Computed values

We ran r2SCAN on tetragonal O25 P1 V9 [I-4, tetragonal] and found that its nearest neighbours (P–O) is 1.54 Å and its nearest neighbours (V–O) is 1.59 Å.
We ran r2SCAN on Zr8Te2S [C2/m] and found that its unscreened plasma energy of free electrons is 2.42 eV, its least unscreened plasma energy over polarisations is 1.92 eV, its lowest plasmon is 17.90 eV, its sunlight absorbed by an opaque piece is 43 %, its daylight through a 10 nm film is 23 % and its width of hyperbolic range is 0.00 eV.
When tetragonal Ni2 Pt3 Rh1 [P4/mmm, tetragonal] is calculated with r2SCAN, the states at the Fermi level per eV per atom of its element (Ni 3d) is 1.21, the states at the Fermi level per eV per atom of its element (Rh 4d) is 1.31 and the states at the Fermi level per eV per atom of its element (Pt 5d) is 0.57.
When monoclinic Br1 I5 Rb6 [C2/m, monoclinic] is calculated with r²SCAN+rVV10, the energy above hull is 4 meV/atom, the cohesive energy is 2.90 eV/atom, the density is 3.60 g/cm³ and the formation energy with spin-orbit coupling is -1.740 eV/atom.
We ran r2SCAN on cubic silver arsenide [Pm-3m, cubic] and found that its states at the Fermi level is 0.30 per eV per atom.
We ran r²SCAN+U+rVV10 on orthorhombic Br6 Na1 O2 W2 [Imm2, orthorhombic] and found that its largest spin moment within a sphere is 0.69 μB.
We ran r²SCAN+rVV10 on monoclinic Sb2 Sn1 Te3 Y6 [C2/m, monoclinic] and found that its absorption of a small sphere in water (400 to 700 nm) is 13 μm²/μm³ and its absorption of a small sphere in water (700 to 1350 nm) is 10 μm²/μm³.
When monoclinic Na1 Te2 V1 [C2/m, monoclinic] is calculated with r²SCAN+rVV10, the volume is 25.9 Å³/atom.